HBr on clean Ru(0001), molecular adsorbate, areal density 0.99 nm⁻² by r2SCAN+rVV10 (remark: at best metastable, as a reacted form is lower in r2SCAN+rVV10) => shortest Br(adsorbate)-Ru(surface) bond length 2.63 Å, maximum change in Br–H bond length upon adsorption 0.022 Å
amorphous In-Ga-Zn oxide (In:Ga:Zn = 1:1:4), Zn atom (bonded to 5 O; to 4 O without the defect; 3.49 Å from the defect) at an O vacancy holding two H (charge 0; as two H on metals; the missing O was bonded to 4 Zn; nearest metals Zn at 1.9 Å, Zn at 2.0 Å, Zn at 2.1 Å, Zn at 2.1 Å and Zn at 3.7 Å) by LAK on r2SCAN geometries (remark: such values missed their lab check; a learned potential made the glass; includes a lasting rearrangement of the glass) => C_Q (e²qQ/h) of ⁶⁷Zn 16.8 MHz